{"compound": "WMoN₂", "space_group": "Pmm2, no. 25", "system": "+2% uniaxial strain along [100]", "method": "GGA-PBEsol", "remark": "doubtful: the average over energy may be far from the value at the Fermi level itself, and can even change the other way", "electronic density of states near the Fermi level (within about 0.2 eV) [states/eV per atom]": 0.519}
{"compound": "SnHgS₂", "space_group": "P4mm, no. 99", "method": "rev-vdW-DF2", "electronic density of states near the Fermi level (within about 0.2 eV) [states/eV per atom]": 0.191, "mean Fermi velocity ⟨vF⟩ [10⁵ m/s]": 8.601}